Simulation summary

Mg2AlGaS5 (space group C2/m) by revTPSS (remark: doubtful: it includes the strain energy of another functional's geometry) -> energy of mixing from Mg2Ga2S5 and Mg2Al2S5 in the P-3m1 structure 0.187 meV/atom